{"compound": "unsupported 8-cation-layer Hf0.5Zr0.5O2 (011) slab cleaved from the antipolar Pbca phase", "system": "3 H2O adsorbed on each side of the slab per 73 Å² cell, Hf and Zr on alternating planes, indexed to a 10.0 × 5.2 × 5.1 Å bulk cell", "method": "r2SCAN+rVV10", "remark": "not checked against measurements; sensitive to the arrangement of H", "mean Bader charge of the cations in cation layer 7 from the higher-vacuum-level face [e]": 2.67, "mean Bader charge of the cations in cation layer 8 from the higher-vacuum-level face [e]": 2.65}